Calculated properties

TaP (I41md) / PBEsol on rescaled r2SCAN geometries (remark: not checked against measurements) / bulk Sharvin conductance per unit area in the [100] direction at room temperature 0.0510 ×10¹⁵ S/m²
Cu (Fm-3m) / r2SCAN meta-GGA (remark: not checked against measurements) / bulk Sharvin conductance per unit area in the [100] direction at room temperature 1.11 ×10¹⁵ S/m²
W (Im-3m) / PBEsol on rescaled r2SCAN geometries (remark: not checked against measurements) / bulk Sharvin conductance per unit area in the [110] direction at room temperature 0.907 ×10¹⁵ S/m²
ScAl3 (Pm-3m, cubic) / r2SCAN meta-GGA (remark: not checked against measurements) / bulk Sharvin conductance per unit area in the [001] direction at room temperature 0.581 ×10¹⁵ S/m²